Computed values

crystal	space group	method	remark	energy of mixing from InHS and TlHS in the P-1 structure [meV/atom]
TlIn₃H₄S₄	P1	SOGGA	doubtful: it includes the strain energy of another functional's geometry	-3.629